DFT results

r2SCAN+rVV10 run on bulk GaF3 (R-3c), etch reaction GaF3(s) + 2 PEt3(g) → GaF3(PEt3)2(g) finished: ΔE_overall per atom removed = 0.10 eV